First-principles data

When CsCl-type MgPd is calculated with WC, the density of states N(E) averaged over approximately E_F ± 0.2 eV is 0.458 states/eV per atom.

When rock-salt NbC [Fm-3m] is calculated with PBEsol, the density of states N(E) averaged over approximately E_F ± 0.2 eV is 0.367 states/eV per atom and the mean Fermi velocity ⟨v_F⟩ is 8.102 10⁵ m/s.